Compound & Theory & Remark & log10 of the upper limit to the high-pressure-limit rate constant (s⁻¹) at 200 °C & log10 of the upper limit to the high-pressure-limit rate constant (s⁻¹) at 300 °C & log10 of the upper limit to the high-pressure-limit rate constant (s⁻¹) at 400 °C \\
\hline
the gas-phase reaction AlCl2(NiPr2) → AlCl2 + NiPr2 & a collision-limit estimate on PBE0-D3(BJ) & not checked against measurements & -19.7 & -12.8 & -7.9 \\